1. L12 DyAl3, (111)-oriented surface, 4.9 Å thick layer: DFT-PBEsol net spin moment 1.20 μB per atom
2. Hf2MnO3 [P-62c, No. 190]: r2SCAN+rVV10 net spin moment 0.53 μB per atom